First-principles data

When tetragonal Fe3Rh (space group P4/mmm) is calculated with r²SCAN, the formation energy is -0.15 eV per atom.
When Na5NpTe4 (space group Immm) is calculated with r²SCAN+rVV10, the hole mass (along a) is 1.9 m_e, the hole mass (along b) is 6.4 m_e and the hole mass (along c) is 6.8 m_e.
We ran r²SCAN on monoclinic Na2TiSe3 (space group C2/m) and found that its nearest neighbours (Ti–Se) is 2.57 Å and its nearest neighbours (Na–Se) is 2.82 Å.
When monoclinic Ca3AuSb (space group P21/m) is calculated with r²SCAN+rVV10, the states at the Fermi level per eV per atom of its element (Ca 3d) is 0.32, the states at the Fermi level per eV per atom of its element (Au 5d) is 0.030, the states at the Fermi level per eV per atom of its element (Sb 5s) is 0.014 and the states at the Fermi level per eV per atom of its element (Sb 5p) is 0.10.
We ran r²SCAN shifted to the HSE06 gap + spin-orbit coupling on rhombohedral BiScS3 (space group R3c) and found that its calculated onset above band gap is 0.04 eV, its onset of direct absorption at 10 per μm is 2.43 eV, its direct absorption at 589 nm is 3.7 per μm and its efficiency of an ideal solar cell 0.5 μm thick by direct absorption is 25.3 %.
We ran r²SCAN+rVV10 on CaGeBr4 (space group C2) and found that its electron mass within layers is 0.45 m_e, its electron density of states mass is 0.75 m_e, its effective density of conduction states at 300 K is 1.6e+19 per cm³, its distance to the next conduction band is 0.78 eV, its hole mass is 1.3 m_e and its hole mass within layers is 1.1 m_e.
We ran r²SCAN+rVV10 on monoclinic TlIrBr6 (space group C2/m) and found that its mean Bader charge (Tl) is 1.04 e, its mean Bader charge (Ir) is 0.73 e and its mean Bader charge (Br) is -0.29 e.
When monoclinic CsVOCl4 (space group C2) is calculated with r²SCAN+rVV10, the mean electron effective mass is 5.80 electron masses.